| Crystal | Symmetry | Case | Functional | Computed band gap [eV] |
|---|---|---|---|---|
| Sc2SnB2 | Cmmm | spin polarisation off | r²SCAN | 0.00 |